Simulation summary

zinc-blende GaAs (F-43m), N on As's site next to Te on As's site; hybrid DFT (HSE06) (remark: shallow levels aren't counted); only stable charge 1 e